PET-OMat-S (machine-learned potential) gives rhombohedral cadmium zirconium nitride (CdZr2N) (No. 160) a bulk modulus of 107 GPa. DFT-PBEsol gives orthorhombic CN3Nb2Ta2 (No. 38) a bulk modulus of 335 GPa.